{"compound": "rock-salt BaSe", "space_group": "Fm-3m, No. 225", "system": "-1% biaxial strain in the (001) plane", "method": "PBEsol", "bulk modulus [GPa]": 44, "experiment": "unstrained BaSe (NaCl type, Fm-3m): bulk modulus = 36 GPa (mean cation polyhedral modulus, equals crystal's by symmetry)"}